Computed values

Calculations on tetragonal Y$_5$In$_3$ [I4/mcm, No. 140] with r2SCAN yield a resistivity times mean free path along worst axis of 64.4 ×10⁻¹⁶ Ω m² and a spin polarisation of current of 13 %.